Calculated properties

formula; case; method; remark; log10 of the reactive sticking coefficient at 250 °C
bare TiN(100); "reaction [C6H6N]* + Mo(PhEt)2 → [C6H6N]Mo(PhEt)* + PhEt (Mo(PhEt)2 = bis(ethylbenzene)molybdenum) at a full inhibitor layer of aniline (bound by aniline → C6H6N* + ½ H2; 4.5 per nm²), less one molecule per cell,, 1.78 nm² cell, gas at 10 Pa"; transition-state theory on r2SCAN+rVV10; "not checked against measurements; a higher saddle may lie on the way; a structure isn't fully relaxed; no saddle was found; the products lie above the transition state; with estimated vibrations"; -11.8